Calculated properties

Formula  Space group  Case  Functional  Remark  Substitution energy [eV]
CdZn5Se6  Cm, #8  P_Se center (site 1 of 6), site fraction 1/18  r²SCAN  -  2.13
kesterite-type CZTS  -  Ag_Zn center, site fraction 1/4  r²SCAN  -  1.66
CaMg3Al8  P3m1, #156  Ga_Al center (site 4 of 4), site fraction 1/24  r2SCAN+SOC  doubtful: it includes the strain energy of another functional's geometry  -0.15
chalcopyrite copper gallium telluride  -  Ge_Te center, site fraction 1/16  r²SCAN  -  1.68
RhPd4Zn5  P4/mmm, #123  Ga_Zn center (site 1 of 3), site fraction 1/20  PET-OMat-S (machine-learned potential)  -  -0.06
TiNb2  I4/mmm, #139  Hf_Ti center, site fraction 1/9  GGA-PBEsol  -  0.09
Nb6VPd  I4/mmm, #139  W_V center, site fraction 1/4  mBEEF  doubtful: it includes the strain energy of another functional's geometry  -0.05
YSi3  I4/mmm, #139  Lu_Y center (17-fold site), site fraction 1/8  GGA-PBEsol  -  0.28